Calculated properties

Crystal, Space group, Theory, Remark, UN–HfN mixing energy (Fm-3m endmembers as reference) [meV/atom]
HfU3N4, Pm-3m, LDA (VWN), doubtful: it includes the strain energy of another functional's geometry, -5.270